Q: What does LDA on r2SCAN+rVV10 geometries give for FE HfO2(001) (Pca2_1) between Co-terminated CoSi2(001) plates with no voltage across them (8 cation planes thick, fluorite-type CoSi2 strained to fit the film, abrupt single-domain model, polarization counted from cubic fluorite) (remark: the same calculation in r2SCAN+rVV10 missed its lab check; the electrode is strained by up to 5.6%; includes any change in the interface's bonding)?
A: The n-type SBH difference between polarization states (away from minus toward the electrode) is -1.10 eV.

Q: What does PBEsol with a finer k-mesh on r2SCAN+rVV10 geometries give for ferroelectric orthorhombic (Pca2_1) HfO2(111) sandwiched between short-circuited Ir(111) electrodes (6 cation planes thick, fcc Ir strained to fit the film, abrupt single-domain model, polarization counted from cubic fluorite) (remark: the same calculation in r2SCAN+rVV10 missed its lab check; includes any change in the interface's bonding)?
A: The n-type SBH difference between polarization states (away from minus toward the electrode) is -0.13 eV.

Task: estimate the LDA on r2SCAN+rVV10 geometries result for a ferroelectric o-phase (Pca21) Hf0.5Zr0.5O2 (111) layer between two grounded Ru (0001) contacts (6 cation planes thick, ordered alloy, hcp Ru strained to fit the film, abrupt single-domain model, polarization counted from cubic fluorite, with 1/2 O added and 1/2 H added for each outermost cation at its top interface, at the bottom electrode) (remark: the same calculation in r2SCAN+rVV10 missed its lab check; includes any change in the interface's bonding).
Answer: n-type SBH difference between polarization states (away from minus toward the electrode) -0.08 eV

Task: estimate the spin-polarized r2SCAN+rVV10 on geometries relaxed without spin result for t-BaTiO3(001) (space group P4mm) between Ir-terminated IrAl(001) electrodes in short circuit (16 cation planes thick, ending in TiO2 below and BaO above, CsCl-type IrAl strained to fit the film, abrupt single-domain model, at the bottom electrode) (remark: the same calculation in r2SCAN+rVV10 missed its lab check; the electrode is strained by up to 6.2%; carriers spilled into the film in r2SCAN+rVV10, so barriers and fields reflect a pinned band edge, not the interface; includes any change in the interface's bonding).
Answer: n-type SBH difference between polarization states (away from minus toward the electrode) 0.50 eV

Q: What does RPBE on r2SCAN+rVV10 geometries give for a shorted BaTiO3 FeCAP (P4mm phase, (001) orientation) with SrO-terminated SrRuO3(001) on both sides (13 cation planes thick, ending in TiO2, cubic perovskite SrRuO3 strained to fit the film, abrupt single-domain model) (remark: the same calculation in r2SCAN+rVV10 missed its lab check; includes any change in the interface's bonding)?
A: The n-type SBH difference between polarization states (away from minus toward the electrode) is 0.51 eV.

Task: estimate the LDA on r2SCAN+rVV10 geometries result for a shorted GaN thin-film capacitor (wurtzite structure, (0001) orientation) with WN(0001) electrodes terminated by nitrogen (8 cation planes thick, NiAs-type WN strained to fit the film, abrupt single-domain model) (remark: the same calculation in r2SCAN+rVV10 missed its lab check; an electrode reconstructed; includes any change in the interface's bonding).
Answer: n-type SBH difference between polarization states (away from minus toward the electrode) -0.06 eV

Task: estimate the TASK on r2SCAN+rVV10 geometries result for a shorted PbTiO3-based FeCAP (P4mm phase, (001) orientation) with Pt(001) electrodes (17 cation planes thick, ending in TiO2, fcc Pt strained to fit the film, abrupt single-domain model) (remark: the same calculation in r2SCAN+rVV10 missed its lab check; includes any change in the interface's bonding).
Answer: n-type SBH difference between polarization states (away from minus toward the electrode) 0.56 eV

Task: estimate the PBEsol with a finer k-mesh on r2SCAN+rVV10 geometries result for a ferroelectric o-phase (Pca21) Hf0.5Zr0.5O2 (001) layer between two grounded Mo (110) contacts (8 cation planes thick, ordered alloy, bcc Mo strained to fit the film, abrupt single-domain model, polarization counted from cubic fluorite, with 1 O removed for each outermost cation at its top interface, at the top electrode) (remark: the same calculation in r2SCAN+rVV10 missed its lab check; includes any change in the interface's bonding).
Answer: n-type SBH difference between polarization states (away from minus toward the electrode) 0.82 eV

Task: estimate the LDA on r2SCAN+rVV10 geometries result for a parallel-plate capacitor of wurtzite-type AlN(0001) with both Rh(111) plates grounded (8 cation planes thick, fcc Rh strained to fit the film, abrupt single-domain model) (remark: the same calculation in r2SCAN+rVV10 missed its lab check; includes any change in the interface's bonding).
Answer: n-type SBH difference between polarization states (away from minus toward the electrode) 0.07 eV

Task: estimate the RPBE on r2SCAN+rVV10 geometries result for a shorted capacitor of tetragonal (P4mm) PbTiO3 (001) between IrO2-ended SrIrO3(001) electrodes (17 cation planes thick, ending in PbO, cubic perovskite SrIrO3 strained to fit the film, abrupt single-domain model) (remark: the same calculation in r2SCAN+rVV10 missed its lab check; a band edge is near the Fermi level in r2SCAN+rVV10, so carriers may spill into the film; includes any change in the interface's bonding).
Answer: n-type SBH difference between polarization states (away from minus toward the electrode) 1.02 eV

Q: What does LDA on r2SCAN+rVV10 geometries give for a parallel-plate capacitor of wurtzite-type Al0.67Sc0.33N(0001) with both Rh(110) plates grounded (8 cation planes thick, ordered alloy with zigzag chains of the rarer cation, fcc Rh strained to fit the film, abrupt single-domain model) (remark: the same calculation in r2SCAN+rVV10 missed its lab check; the electrode is strained by up to 5.0%; includes any change in the interface's bonding)?
A: The n-type SBH difference between polarization states (away from minus toward the electrode) is 0.83 eV.

Task: estimate the PBEsol with a finer k-mesh on r2SCAN+rVV10 geometries result for t-KNbO3(001) (space group P4mm) between Ir-terminated IrAl(001) electrodes in short circuit (17 cation planes thick, ending in NbO2, CsCl-type IrAl strained to fit the film, abrupt single-domain model) (remark: the same calculation in r2SCAN+rVV10 missed its lab check; the electrode is strained by up to 6.1%; sensitive to the k-mesh; carriers spilled into the film in r2SCAN+rVV10, so barriers and fields reflect a pinned band edge, not the interface; includes any change in the interface's bonding).
Answer: n-type SBH difference between polarization states (away from minus toward the electrode) 0.46 eV

Q: What does RPBE on r2SCAN+rVV10 geometries give for a parallel-plate capacitor of wurtzite-type AlN(0001) with both Pt(111) plates grounded (12 cation planes thick, fcc Pt strained to fit the film, abrupt single-domain model) (remark: the same calculation in r2SCAN+rVV10 missed its lab check; an electrode reconstructed; includes any change in the interface's bonding)?
A: The n-type SBH difference between polarization states (away from minus toward the electrode) is 0.06 eV.

Task: estimate the LDA on r2SCAN+rVV10 geometries result for a parallel-plate capacitor of wurtzite-type GaN(0001) with both Ag(111) plates grounded (8 cation planes thick, fcc Ag strained to fit the film, abrupt single-domain model) (remark: the same calculation in r2SCAN+rVV10 missed its lab check; includes any change in the interface's bonding).
Answer: n-type SBH difference between polarization states (away from minus toward the electrode) 0.80 eV

Task: estimate the r2SCAN+rVV10 result for a short-circuited CoAl(110)/wurtzite GaN(0001)/CoAl(110) capacitor (8 cation planes thick, CsCl-type CoAl strained to fit the film, abrupt single-domain model) (remark: this method missed its lab check; sensitive to spin; includes any change in the interface's bonding).
Answer: n-type SBH difference between polarization states (away from minus toward the electrode) -0.85 eV, Φ_n(P away from electrode) − Φ_n(P toward electrode), scaled to a thick film -0.83 eV and eff. screening length -0.027 Å

Q: What does PBEsol with a finer k-mesh on r2SCAN+rVV10 geometries give for a wurtzite AlN(0001) film sandwiched between Si-terminated CoSi2(001) electrodes under short-circuit conditions (8 cation planes thick, fluorite-type CoSi2 strained to fit the film, abrupt single-domain model) (remark: the same calculation in r2SCAN+rVV10 missed its lab check; an electrode reconstructed; includes any change in the interface's bonding)?
A: The n-type SBH difference between polarization states (away from minus toward the electrode) is -1.07 eV.